DFT results

| Formula | Symmetry | System | Method | Remark | Result |
|---|---|---|---|---|---|
| gaseous Zr2(C6H18N4Si)2(NMe2)4 in the saturated vapor over solid Zr2(C6H18N4Si)2(NMe2)4 (C6H18N4Si has SMILES CN(C)[Si]([N-2])(N(C)C)N(C)C) | - | C2/c molecular crystal with 2 formula units in the primitive unit cell | r2SCAN-D4//rev-vdW-DF2 | the same calculation in rev-vdW-DF2 missed its lab check on differences between like compounds; melting and decomposition are ignored; this method overstates metal-organics' vapor pressures, on average over tenfold | yi at T_sat(1 Torr) 1 |
| a-Al2O3 (7.2 OH/nm²) | - | reaction [C2H5O]* + Hf(NMe2)4 → NMe2* + [C2H5O]Hf(NMe2)3 (Hf(NMe2)4 = tetrakis(dimethylamido)hafnium) at a full inhibitor layer of ethanol (bound by EtOH + OH* → C2H5O* + H2O; 5.4 per nm²), 1.11 nm² surface unit cell, gas-phase pressure of 10 Pa | transition-state theory on optB88-vdW//r2SCAN+rVV10 | not checked against measurements; in the adsorbed product the ligand only bridges to the surface; one patch of a glass that a learned potential made; the separated products may be too high; the slab has a lower form; with estimated vibrations | Arrhenius-form activation energy for release of the gaseous product from the surface at 250 °C 1.03 eV; base-10 logarithm of the product desorption rate constant in s⁻¹ at 250 °C 11.5 |
| amorphous SiO2 with 4.1 Si-CH3 per nm² | - | Cl atom (bonded to Si of the surface) of reacted Cl2 (split into CH3Cl (with CH3 from the slab, with no bond to the surface) and Cl (on Si)), coverage 0.69 per nm² | PBEsol ΔSCF on r2SCAN+rVV10 geometries | not checked against measurements; one small patch, and a learned potential made the glass; other products may be lower | ΔEB(Cl 2p3/2) relative to Cl-bound Cl in Cl2 gas -2.53 eV |
| a-HfO2 (6.7 OH/nm²) | - | surface O atom (bonded to 2 H and Hf; donating an H bond to O, donating an H bond to S; 0.3 Å above the adsorbate-free surface's top heavy atom) beside reacted SOCl2 (split into ClO2S (with O from the slab, on Hf) and Cl (on Hf)), surface coverage 0.84 nm⁻² | r2SCAN on r2SCAN+rVV10 geometries | one small patch, and a learned potential made the glass; other products may be lower | Bader effective charge of oxygen in the ground state -1.30 e; atoms-in-molecules (AIM) charge on O with the core vacancy present and its charge counted -0.90 e |
| an isolated pair of neutral O and Ga atoms | - | lowest electronic state found, relative to the separate atoms | scalar-relativistic CCSD(T) | not checked against measurements | interatomic potential at 0.125 Å 11731.0 eV; interatomic potential at 0.15 Å 8436.9 eV; interatomic potential at 0.2 Å 4790.1 eV; interatomic potential at 0.25 Å 3011.7 eV; interatomic potential at 0.35 Å 1391.0 eV; interatomic potential at 0.4 Å 955.3 eV |
| HCl-treated TiO2 anatase (101) (bare before treatment, 7.8 HCl/nm² adsorbed) | - | removal of one surface atom as H2O(g), cell area 1.16 nm² | RPBE//r2SCAN+rVV10 | not checked against measurements; an upper bound | E_removal (easiest site found, any ligands from the surface) 0.30 eV |
| third transition state of the Si-O cleavage reaction in the aqueous etching of SiO2 by H2SO4 (modeled with the Si(OH)2F-OSiH3 cluster) | - | 3 further explicit waters, etchant at 1 mol/L, its parts already together, associative path; at this point: Si-O breaks | B3LYP-D4/C-PCM | - | Si–O_LG distance (LG: leaving group) 2.221 Å; absolute value of the imaginary frequency 119 cm^-1 |
| CH2OH(a) → HCHO(a) + H(a) on NiAl(110)-Al/Ni | - | - | rev-vdW-DF2 | this method missed its lab check | activation energy from the adsorbed reactant 0.51 eV |
| SiH3I on the Si/Ti-terminated C54 TiSi2(131) surface (a < b < c setting) | - | - | detailed balance with unit sticking on r2SCAN+rVV10//rev-vdW-DF2 | the same calculation in rev-vdW-DF2 missed its lab check on binding energies; some starts fell apart, so it may be short-lived | log₁₀ of the desorption rate coefficient in s⁻¹ at 200 °C -1.9; log₁₀ of the desorption rate coefficient in s⁻¹ at 300 °C 1.3; log₁₀ of the desorption rate coefficient in s⁻¹ at 400 °C 3.5 |
| Al2O3/Al0.25Ga0.75N(0001) | - | Al atom (bonded to 5 O at 1.83 to 1.91 Å; 4.2 Å into the amorphous Al2O3 from the interface at the Ga face (0001) of Al0.25Ga0.75N) in a stack | r2SCAN ΔSCF on HSE06 geometries | atoms' shifts narrowly missed their lab check; one small model of the interface; the glass has partly ordered; the frozen core made Al's shifts 12% off in test molecules; includes this model's interface dipole | ΔBE(Al 2p) vs. the Al0.25Ga0.75N interior mean 1.04 eV |
| interstitial H atom in the vicinity of the a-ZrO2/a-SiO2 interface | - | 4.6 Å from interface 1 in a-ZrO2, bonded to 1 O for q = +1 and to 3 Zr for q = -1 | r2SCAN meta-GGA | one site in one model; shallow levels aren't counted; its depth differs with its charge | most stable defect charge state with the Fermi energy at the amorphous ZrO2 valence-band edge 1 e; q at EF = E_CBM of amorphous ZrO2 -1 e |
| InGaZnO4 (amorphous, low density, 4.75 g/cm³) | - | O atom (bonded to 2 Ga and 1 Zn at 1.81 to 2.00 Å), quenched structure 8, no defects | LAK on r2SCAN geometries | such values missed their lab check; a learned potential made the glass | ¹⁷O quadrupole coupling C_Q (eQV_zz/h) 4.68 MHz |
| H loss from cyclic CH2CH2CH2CHCH* to cyclic CH2CH2CHCHCH* and adsorbed H on Si-terminated Mo5Si3(110) | - | - | optB88-vdW//rev-vdW-DF2 | the same calculation in rev-vdW-DF2 missed its lab check | activation energy from the adsorbed reactant 0.99 eV; ETS relative to the gas-phase reactant -0.56 eV |
| WF6 adsorbed on bare AlN(10-10) | - | coverage 1.08 per nm², intact | r2SCAN+rVV10 | not checked against measurements; partly dissociated, with a bond stretched by over 18%; at best metastable, as a reacted form is lower in r2SCAN+rVV10 | E_ads (negative for stable adsorption) -4.04 eV |
| hydrogenated a-SiCN containing 39 atom % H (Si36N22C28H54 supercell) | - | reaction Si-C + HBr → Si-Br + H-C of one molecule with one Si-C bond, at one 1.87 Å bond picked for a low product, with the attacked Si bonded to 1 H, 1 N and 2 C, and the leaving C to 4 Si at angles of 104°, 108° and 129° to the bond | r2SCAN+rVV10 | this method missed its lab check on reaction energies; the glass is a bond-switching model | ΔG_rxn (25 °C, each gas at 1 bar) -0.98 eV; ΔG_rxn (400 °C, each gas at 1 bar) -0.38 eV; ΔG_rxn (900 °C, each gas at 1 bar) 0.39 eV |
| the gas-phase dissociative ionization e⁻ + MoO(NH2) → Mo(NH2)⁺ + O + 2 e⁻ | - | - | r2SCAN-D4//ωB97X-D3(BJ) | not checked against measurements | minimum energy thermochemically required for the reaction at 0 K 13.41 eV |
| cubic AuBe | P2_13, cubic | DFT-r2SCAN optimised crystal structure | r2SCAN + SOC + Boltzmann transport with a constant mean free path | the same calculation in r2SCAN missed its lab check; the mean Hall coefficient's sign depends on the scattering that is assumed | ordinary Hall coefficient R0 in the weak-field limit at 295 K (negative for electron-like carriers) 4.25 ×10⁻¹⁰ m³/C |
| Si(111):H | - | reaction Ge2H6(g) + H* → GeH3* + GeH4(g) (exchange with a surface group; the molecule's Ge atom gives one of its own H atoms to the leaving group, and takes the surface's) at a surface Si atom, surface supercell of 1.15 nm² | ωB97M-V//r2SCAN+rVV10 with a CCSD(T) cluster correction | not checked against measurements | pre-reaction adsorption energy, negative when bound -0.28 eV; energy of the separated products relative to the separated reactants -0.21 eV; reaction energy from separated reactants to adsorbed products, before desorption -0.42 eV; E_des of the gaseous product 0.21 eV |
| reaction NbF3Cl2(g) + e⁻ → NbF2Cl2⁻(g) + F(g) | - | - | PBE0-D3(BJ)//ωB97X-D3(BJ) | not checked against measurements; a ground state's spin is unsure | minimum energy thermochemically required for the reaction at 0 K 2.86 eV |
| BF on Ir(111) | - | - | optB88-vdW//rev-vdW-DF2 | the same calculation in rev-vdW-DF2 missed its lab check | formation energy relative to BH3(g), HF(g) and H2(g) -3.28 eV |
| t-phase Hf0.5Zr0.5O2 (space group P42/nmc) with 12.5 cation% In and 12.5 cation% Nb | - | no applied stress, one SQS realization with cell contents Hf12Zr12In4Nb4O64 | HSE06 on r2SCAN+rVV10 geometries | not checked against measurements | E_HOMO − E_HOMO(polar Pca2_1 phase), anion-aligned -0.12 eV; conduction-band offset relative to the polar Pca21 phase (anion-aligned) 0.09 eV |
| HfZrO4 | Pc | C on O's site next to C on O's site, polar orthorhombic phase, Hf and Zr in alternate (001) planes, charge +2, at a 3-fold site of O, C1 symmetry, local vibrational mode: the only one, mainly a stretch of C-C | r2SCAN meta-GGA | - | proportion of the vibrational mode's kinetic energy carried by one atom of the defect's carbon pair 0.50; proportion of the vibrational mode's kinetic energy carried by the other atom of the defect's C pair 0.50 |
| Si–Si bond cleavage in the SiGe cluster model Si(GeH3)2(OH)-SiH3 by F⁻ in aqueous solution | - | extra explicit waters: 3, etchant: 1 M, mechanism: associative, path: alternative to the lowest found | ωB97M-V/C-PCM//B3LYP-D4 | this method missed its lab check | Gibbs free energy of activation ΔG‡ at 25 °C for the greatest climb from the reactants or any previously reached minimum 64.1 kJ mol⁻¹ |
| silicon-doped HfO2, orthorhombic, space group Pbcn (No. 60), 6.25% cation-site doping | - | in-plane lattice fixed to the polar phase's (001) plane at -3% biaxial strain, most stable orientation of this phase, one Hf30Si2O64 special quasirandom structure | r2SCAN meta-GGA | not checked against measurements | calculated VBM–CBM gap (counting any defect levels) 5.0 eV |